Calculated properties

According to HSE06, a (10-10)-oriented Ni5 Si1 surface [P-62m] (thickness t = 7.3 Å) has a work function of 4.5 eV.

At the HSE06 level, a (110)-oriented Ge1 Ni1 Rh2 surface [Fm-3m] (thickness t = 4.2 Å) shows a work function of 4.6 eV.

According to r2SCAN+D3(BJ)-ATM, the (100) surface of Nb2TiVO8 [Cmmm] (9.9 Å film) has a work function of 4.7 eV.

According to r2SCAN+D3(BJ), the (100) surface of V2Pd [P4/nmm] (7.4 Å film) (remark: doubtful) has a work function of 4.0 eV.